α-TiNI in Pmmn was studied in r²SCAN+D4, where its theoretical E_g (freestanding monolayer) equals 0.16 eV.
orthorhombic Ti2N2IBr in #25 was studied in r²SCAN+D4, where its theoretical E_g (freestanding monolayer) equals 0.20 eV.
triclinic HgPSe2S in #2 was studied in rev-vdW-DF2, where its theoretical E_g (freestanding monolayer) equals 1.54 eV.
Within r²SCAN+rVV10, orthorhombic trifluorosilanol in #20 is found to have a theoretical E_g (freestanding monolayer) of 7.58 eV.